DFT results

1. rutile TiO2 in P42/mnm, Os on Ti's site, charge 0, spin 1, about D2h symmetry, nucleus: Ti with 6 O at 1.92 to 1.97 Å, 3.59 Å from the atom with the most spin, mean of 4 alike: HSE06 hybrid DFT (remark: not checked against measurements) quadrupole coupling constant eQV_zz/h for titanium-47 -14.2 MHz, EFG asymmetry parameter η 0.30